{"formula": "monoclinic lithium calcium neptunium fluoride Li₂CaNpF₈", "sg": "C2", "xc": "DFT (r2SCAN)", "hull distance [meV per atom]": 0.0, "crystal binding energy relative to isolated atoms [eV/atom]": 5.20, "crystallographic density D_x [g/cm3]": 4.98, "SOC-corrected formation energy [eV/atom]": -3.809}
{"formula": "RbKTe5", "sg": "Cm", "xc": "r2SCAN+rVV10", "4p orbital population per Rb atom (occupied states)": 6.0, "rubidium 4p band centre (filled states only, valence band top at zero) [eV]": -11.47, "3p orbital population per K atom (occupied states)": 6.0, "potassium 3p band centre (filled states only, valence band top at zero) [eV]": -14.52, "5s orbital population per Te atom (occupied states)": 1.9, "tellurium 5s band centre (filled states only, valence band top at zero) [eV]": -11.11}
{"formula": "LiSeH·H2O", "sg": "C2/m", "xc": "r2SCAN+rVV10", "calculated lowest direct bandgap [eV]": 3.94}
{"formula": "tetragonal Y-Rh-Zn-Sn compound Y₂Rh₅Zn₂Sn", "sg": "P4/mbm", "xc": "DFT (r2SCAN)", "density of states at the Fermi level [per eV per atom]": 0.51}
{"formula": "orthorhombic In₅P₃Te₃", "sg": "Pmm2", "xc": "r2SCAN+rVV10", "stiffness matrix element C44 [GPa]": 31.1, "stiffness matrix element C55 [GPa]": 32.6, "stiffness matrix element C66 [GPa]": 12.7}
{"formula": "Hf4GaC2Se", "sg": "P-6m2", "xc": "DFT (r2SCAN)", "average interband dielectric loss factor ε″ over the 800–2500 nm band": 28}
{"formula": "monoclinic thallium copper zinc fluoride Tl₃CuZn₂F₉", "sg": "C2/m", "xc": "DFT (r2SCAN)", "abs(m_spin) on Cu (SOC) [Bohr magnetons]": 0.77, "net μ_spin (SOC) [μB per formula unit]": 1.00}
{"formula": "hexagonal zirconium sulfide ZrS₂", "sg": "P6₃mc", "xc": "r2SCAN+rVV10", "effective mass of holes in the a–b plane [m_0]": 2.5, "hole effective mass along the c axis [m_0]": 0.39}
{"formula": "tetragonal zirconium antimonide Zr₃Sb", "sg": "I4̄", "xc": "DFT (r2SCAN)", "Drude plasma frequency [eV]": 1.29, "r.m.s. Fermi speed [×10⁵ m/s]": 1.55, "ρ_0 × λ [×10⁻¹⁶ Ω m²]": 50.0, "minimum unscreened plasma frequency [eV]": 1.18, "plasma frequency along the direction where it is highest [eV]": 1.48, "figure of merit ρλ along the optimal transport axis [×10⁻¹⁶ Ω m²]": 40.5}
{"formula": "Ni2FeGa", "sg": "Fm-3m", "xc": "DFT (r2SCAN)", "density of states at the Fermi level [per eV per atom]": 0.92}
{"formula": "TlCrBr2F", "sg": "P4/mmm", "xc": "r2SCAN+U+rVV10", "absorptive part of the interband relative permittivity at 0.5 eV": 0.00, "absorptive part of the interband relative permittivity at 0.75 eV": 0.00, "absorptive part of the interband relative permittivity at 1 eV": 0.00, "absorptive part of the interband relative permittivity at 1.25 eV": 0.04, "absorptive part of the interband relative permittivity at 1.5 eV": 0.53, "absorptive part of the interband relative permittivity at 2 eV": 3.6}
{"formula": "CoVS3", "sg": "P21/m", "xc": "r2SCAN+rVV10", "bulk elastic modulus [GPa]": 81}